Computed values

Within BEEF-vdW on rescaled rev-vdW-DF2 geometries, an interstitial F atom just below the stepped (211) surface of iridium (F coverage 9.6 atoms/nm² (7 per cell), most weakly bound atom at its most stable site 2.15–4.3 Å below the surface, the rest staying adsorbed) (remark: the same calculation in rev-vdW-DF2 missed its lab check on pure metals) is found to have an energy difference ΔE with respect to F at the surface adsorption site of 5.84 eV. subsurface interstitial F under the Al-terminated γ-TiAl(110) surface (indices of the four-atom cell, the most weakly bound atom of an adsorbed layer of 4.4 F atoms/nm² (3 per cell), with the others left on the surface, most stable site up to 2.15 Å deep) was studied in BEEF-vdW on rescaled rev-vdW-DF2 geometries (remark: the same calculation in rev-vdW-DF2 missed its lab check on pure metals), where its energy difference ΔE with respect to F at the surface adsorption site equals 2.60 eV.